Ca2Pt4Zn3Ga (space group P-4m2), neutral Ga-on-Pt antisite (site 1 of 3), 30-atom cell by HSE12s → DOS within ~0.4 eV of E$_{F}$ 0.315 states/eV per atom
Al$_{3}$Cu (space group No. 164), point defect In$_{\mathrm{Al}}$ (site 5 of 7), In doping level: 8.33% by HSE12s → DOS within ~0.4 eV of E$_{F}$ 0.298 states/eV per atom
InIr$_{2}$Sr$_{2}$Si (space group No. 99) by rev-vdW-DF2 → DOS within ~0.4 eV of E$_{F}$ 0.472 states/eV per atom
Sc4GeC2Bi (space group P-6m2), neutral Ge vacancy, 32-atom cell by PBEsol → DOS within ~0.4 eV of E$_{F}$ 0.385 states/eV per atom